| formula | symmetry | system | functional | remark | result |
|---|---|---|---|---|---|
| BiSb5Te6 | P3m1 | - | PET-OMAD-S+D3(BJ) (machine-learned potential) | - | Hill-averaged shear modulus G_H 20.30 GPa; aggregate Young's modulus Y (VRH) 53.65 GPa; c11 76.32 GPa; c12 29.53 GPa; c13 44.10 GPa; c33 62.18 GPa |
| Au6CSi2 | P-62m | at 12 GPa | PBEsol | - | lattice parameter a 7.415 angstrom; lattice constant c 2.774 angstrom; ρ 15.71 g/cm^3; average nearest-neighbor distance 2.445 angstrom; distance from carbon to the closest atom in its first coordination shell 2.243 angstrom; maximum distance from C to its first-shell neighbors 2.243 angstrom |
| SrWO4 | I41/amd | - | PBE | - | c33 130.4 GPa; c44 21.48 GPa; Poisson's ratio (Voigt–Reuss–Hill average) 0.334; polycrystalline P-wave velocity 4.082 km s⁻¹; shear sound speed (polycrystalline) 2.036 km s⁻¹; θ_D from elastic constants 262.3 K |
| Zn2GaAl3O8 | Cm | - | PBEsol | doubtful: it includes the strain energy of another functional's geometry | formation energy per atom -2.35 eV per atom |